Mn₃Co₃Ni₂ [No. 71] by DFT (PBEsol) (remark: doubtful) → density of electronic states g(E) within roughly 0.2 eV on either side of the Fermi level 1.097 states/eV per atom